DFT results

crystal, space group, functional, remark, result
Au, Fm-3m, r2SCAN meta-GGA, -, average DOS within approximately ±0.4 eV of the Fermi level 0.290 states/eV per atom
Rb3W, Fm-3m, DFT (PBE), doubtful, average DOS within approximately ±0.4 eV of the Fermi level 3.141 states/eV per atom
fluorite-type CoSi2, -, TPSS, -, average DOS within approximately ±0.4 eV of the Fermi level 0.320 states/eV per atom
BiH3, Pm-3m, MS2, -, average DOS within approximately ±0.4 eV of the Fermi level 0.068 states/eV per atom
MgCd3Ag4, Im-3m, DFT (PBE), -, average DOS within approximately ±0.4 eV of the Fermi level 0.262 states/eV per atom; mixing energy relative to MgAg and CdAg in the Pm-3m structure -3.677 meV per atom
CdPb, P4/mmm, DFT-LDA, -, average DOS within approximately ±0.4 eV of the Fermi level 0.425 states/eV per atom
rock-salt ScAs, -, r2SCAN meta-GGA, -, average DOS within approximately ±0.4 eV of the Fermi level 0.110 states/eV per atom
CsCl-type TaMo, -, DFT-LDA, -, average DOS within approximately ±0.4 eV of the Fermi level 0.645 states/eV per atom; ΔH_mix from the Im-3m end members Mo and Ta -194.3 meV per atom